DFT results

In2Ga6Se5S3 (P3m1, #156), at p = 1.5 GPa; HSE06@PBE; theoretical minimum direct energy gap 1.500 eV
indium fluoride (Pm-3m, #221), biaxially strained by -2.4% in the (001) plane; DFT (LDA) (remark: doubtful); hole effective mass m_h* harmonically averaged over directions 2.886 mₑ